DFT-LDA run on NbHf2SiC4 in Pmc2_1, neutral Hf vacancy (V_Hf) (site 1 of 2), supercell size: 32 atoms (remark: doubtful: the average over energy may be far from the value at the Fermi level itself, and can even change the other way) finished: density of states within about 0.4 eV of the Fermi level = 0.225 states/eV per atom
r²SCAN+rVV10 run on CoNiZnGe in F-43m finished: density of states within about 0.4 eV of the Fermi level = 0.303 states/eV per atom, spin polarisation near the Fermi level = 6.94 %, largest spin moment on one atom = 1.260 μB
DFT (r2SCAN) run on Mg6S5Se in R3 finished: hole mass (harmonic mean over directions) = 0.809 m_e
DFT (r2SCAN) run on Ga3Rh2Ru in P4/mmm finished: density of states within about 0.4 eV of the Fermi level = 0.302 states/eV per atom
AFQMC run on aluminium nitride in F-43m finished: cohesive energy = 5.803 eV/atom; vs experiment: AlN (wurtzite, P63mc): cohesive energy 5.8 eV per atom
DFT (PBEsol) run on NbZrCN in P3m1 finished: energy of formation = -1.18 eV/atom
MACE-MPA-0 (machine-learned potential) run on Heusler NbCo2Al in Fm-3m, Ni substituting for Co, 1 in 16 finished: substitution energy = 0.05 eV
DFT (r2SCAN) run on Cu2AgLa8 in C2/m, (010)-oriented surface, 7.7 Å thick layer finished: density of states within about 0.2 eV of the Fermi level = 1.255 states/eV per atom